DFT results

When Hf2NbGa in Cmcm is calculated with PET-OMat-S (machine-learned potential) (remark: without LO-TO splitting), the maximum zone-center phonon frequency (no LO-TO splitting) is 186 cm⁻¹.
We ran HSE06 on rhombohedral CaRuPb$_{2}$O$_{6}$ (calcium ruthenium lead oxide) in R$\bar{3}$ (+4.5% uniaxial deformation along [1$\bar{1}$00]) and found that its DOS within ~0.2 eV of E$_{F}$ is 0.167 states/eV per atom, its spin polarisation in the vicinity of the Fermi level is 99.66 % and its maximum atom-resolved spin moment is 1.519 Bohr magnetons.